{"formula": "lead zirconium oxide (PbZrO3)", "sg": "P4mm, no. 99", "xc": "rev-vdW-DF2", "directional harmonic mean hole mass ⟨1/m_h*⟩⁻¹ [m₀]": 0.588}
{"formula": "aluminum gallium phosphide (AlGa2P3)", "sg": "I-4m2, no. 119", "xc": "DFT-PBEsol", "directional harmonic mean hole mass ⟨1/m_h*⟩⁻¹ [m₀]": 0.252}
{"formula": "Sr2ZrSnO6", "sg": "I4/m", "case": "+0.75% biaxial strain in the (001) plane", "xc": "vdW-DF-cx", "remark": "doubtful", "directional harmonic mean hole mass ⟨1/m_h*⟩⁻¹ [m₀]": 2.250}
{"formula": "ordered Sn0.5Ge0.5Se2", "case": "2D sheet", "xc": "SCAN", "directional harmonic mean hole mass ⟨1/m_h*⟩⁻¹ [m₀]": 0.354}
{"formula": "yttrium scandium indium nitride (YSc6InN8)", "sg": "Cmmm, no. 65", "xc": "vdW-DF-cx", "directional harmonic mean hole mass ⟨1/m_h*⟩⁻¹ [m₀]": 0.390}
{"formula": "GeC", "sg": "P3m1, no. 156", "case": "-4.5% biaxial strain in the (0001) plane", "xc": "PBEsol+D3(BJ)", "directional harmonic mean hole mass ⟨1/m_h*⟩⁻¹ [m₀]": 0.483, "energy relative to the unstrained structure [meV atom⁻¹]": 84.17, "average in-plane stress (σ_xx + σ_yy)/2 (tensile > 0) [GPa]": -27.20}
{"formula": "SnSi5C6", "sg": "P3m1, no. 156", "case": "+3% uniaxial strain along [11-20], other dimensions held", "xc": "DFT (LDA)", "directional harmonic mean hole mass ⟨1/m_h*⟩⁻¹ [m₀]": 0.614, "energy relative to the unstrained structure [meV atom⁻¹]": 13.21, "applied uniaxial stress (σ > 0 for tension) [GPa]": 12.33}
{"formula": "silver tin phosphide (Ag3SnP7)", "sg": "P21/m, no. 11", "case": "+3% biaxial strain in the (001) plane, other dimensions held", "xc": "DFT-r2SCAN", "directional harmonic mean hole mass ⟨1/m_h*⟩⁻¹ [m₀]": 0.656, "average in-plane stress (σ_xx + σ_yy)/2 (tensile > 0) [GPa]": 4.420}
{"formula": "ordered Sc0.25Ga0.25Al0.5N", "sg": "Pm, no. 6", "xc": "DFT-PBE", "remark": "doubtful", "directional harmonic mean hole mass ⟨1/m_h*⟩⁻¹ [m₀]": 1.558}
{"formula": "Li8GeO6", "sg": "P63cm, no. 185", "case": "+1% uniaxial strain along [1-100]", "xc": "DFT-PBEsol", "directional harmonic mean hole mass ⟨1/m_h*⟩⁻¹ [m₀]": 2.201, "energy relative to the unstrained structure [meV atom⁻¹]": 0.341, "applied uniaxial stress (σ > 0 for tension) [GPa]": 1.198}
{"formula": "ScGeBiSe4", "case": "2D sheet", "xc": "DFT-r2SCAN", "directional harmonic mean hole mass ⟨1/m_h*⟩⁻¹ [m₀]": 0.443}
{"formula": "potassium yttrium tin oxide (KYSn2O6)", "sg": "Amm2, no. 38", "xc": "DFT-PBEsol", "directional harmonic mean hole mass ⟨1/m_h*⟩⁻¹ [m₀]": 1.605}
{"formula": "ordered Rb0.5Na1.5O", "sg": "P6/mmm, no. 191", "xc": "r2SCAN+D3(BJ)", "remark": "doubtful: the gap is so narrow that the bands may be inverted", "directional harmonic mean hole mass ⟨1/m_h*⟩⁻¹ [m₀]": 0.887}
{"formula": "ordered Ga0.875Al0.125P", "sg": "P3m1, no. 156", "case": "-3% biaxial strain in the (0001) plane, other dimensions held", "xc": "revPBE", "directional harmonic mean hole mass ⟨1/m_h*⟩⁻¹ [m₀]": 0.286, "energy relative to the unstrained structure [meV atom⁻¹]": 25.32, "average in-plane stress (σ_xx + σ_yy)/2 (tensile > 0) [GPa]": -6.639}
{"formula": "ordered Cd0.25Zn0.75O", "sg": "Cm, no. 8", "case": "at 12 GPa", "xc": "PBE+D3(BJ)", "directional harmonic mean hole mass ⟨1/m_h*⟩⁻¹ [m₀]": 0.281}
{"formula": "MgHfTa2O8", "sg": "P2", "xc": "DFT (LDA)", "directional harmonic mean hole mass ⟨1/m_h*⟩⁻¹ [m₀]": 2.150}
{"formula": "In2GaAlO6", "sg": "R3", "xc": "DFT-PBE", "directional harmonic mean hole mass ⟨1/m_h*⟩⁻¹ [m₀]": 1.660, "Voigt–Reuss–Hill shear modulus [GPa]": 78.73, "VRH Young's modulus [GPa]": 203.3, "single-crystal elastic constant C11 [GPa]": 320.2, "single-crystal elastic constant C12 [GPa]": 142.9}
{"formula": "ordered GaSe0.25S0.75", "sg": "P3m1, no. 156", "case": "+2.4% biaxial strain in the (0001) plane", "xc": "PBE+D3(BJ)", "directional harmonic mean hole mass ⟨1/m_h*⟩⁻¹ [m₀]": 0.284, "average in-plane stress (σ_xx + σ_yy)/2 (tensile > 0) [GPa]": 2.766}
{"formula": "α-quartz SiO2", "sg": "P3221, no. 154", "case": "-0.5% biaxial strain in the (0001) plane", "xc": "DFT-PBE", "remark": "doubtful: the differences between the cells may be largely numerical noise or rounding", "directional harmonic mean hole mass ⟨1/m_h*⟩⁻¹ [m₀]": 3.323}
{"formula": "Sn3SiGe5C9", "sg": "P31m, no. 157", "case": "-2% biaxial strain in the (0001) plane", "xc": "DFT-PBEsol", "directional harmonic mean hole mass ⟨1/m_h*⟩⁻¹ [m₀]": 0.403, "average in-plane stress (σ_xx + σ_yy)/2 (tensile > 0) [GPa]": -8.956}
{"formula": "yttrium aluminum oxide (YAlO3)", "sg": "Imma, no. 74", "xc": "DFT-PBEsol", "directional harmonic mean hole mass ⟨1/m_h*⟩⁻¹ [m₀]": 0.969}
{"formula": "Na2CdSe2O6", "sg": "R-3m, no. 166", "xc": "DFT-PBE", "directional harmonic mean hole mass ⟨1/m_h*⟩⁻¹ [m₀]": 4.798}
{"formula": "TaSbO5", "sg": "I4mm, no. 107", "xc": "DFT-PBE", "remark": "doubtful", "directional harmonic mean hole mass ⟨1/m_h*⟩⁻¹ [m₀]": 1.541}
{"formula": "ordered Ga0.5Al0.5N", "sg": "R3m, no. 160", "case": "+1% biaxial strain in the (0001) plane", "xc": "DFT (LDA)", "directional harmonic mean hole mass ⟨1/m_h*⟩⁻¹ [m₀]": 0.497, "energy relative to the unstrained structure [meV atom⁻¹]": 3.187, "average in-plane stress (σ_xx + σ_yy)/2 (tensile > 0) [GPa]": 4.665}
{"formula": "ordered SnSe1.25S0.75", "sg": "Cm, no. 8", "case": "+1% biaxial strain in the (010) plane", "xc": "LAK", "remark": "doubtful", "directional harmonic mean hole mass ⟨1/m_h*⟩⁻¹ [m₀]": 0.694}
{"formula": "cesium silver bismuth fluoride (Cs2AgBiF6)", "sg": "Fm-3m, no. 225", "xc": "SCAN", "directional harmonic mean hole mass ⟨1/m_h*⟩⁻¹ [m₀]": 0.758}
{"formula": "WMo2S4Se2", "sg": "P3m1, no. 156", "xc": "GFN1-xTB (tight binding)", "remark": "doubtful: it relaxed to a cell whose proportions differ from the given one's by over 8%", "directional harmonic mean hole mass ⟨1/m_h*⟩⁻¹ [m₀]": 0.715}
{"formula": "Cd2ZnBr6", "sg": "P-3m1", "xc": "DFT (LDA)", "remark": "doubtful", "directional harmonic mean hole mass ⟨1/m_h*⟩⁻¹ [m₀]": 0.962}
{"formula": "hafnium titanium tin oxide (HfTi2SnO8)", "sg": "Imm2, no. 44", "xc": "WC", "directional harmonic mean hole mass ⟨1/m_h*⟩⁻¹ [m₀]": 1.944}
{"formula": "ordered Mg0.5Zn0.5In2O4", "sg": "F-43m, no. 216", "xc": "DFT-PBEsol", "remark": "doubtful", "directional harmonic mean hole mass ⟨1/m_h*⟩⁻¹ [m₀]": 1.590}
{"formula": "indium yttrium aluminum nitride (InYAl2N4)", "sg": "Cm, no. 8", "xc": "vdW-DF2", "remark": "doubtful", "directional harmonic mean hole mass ⟨1/m_h*⟩⁻¹ [m₀]": 1.320}
{"formula": "magnesium zinc oxide (MgZn2O3)", "sg": "Cmc21, no. 36", "xc": "PBE+D3(BJ)", "remark": "doubtful", "directional harmonic mean hole mass ⟨1/m_h*⟩⁻¹ [m₀]": 0.778}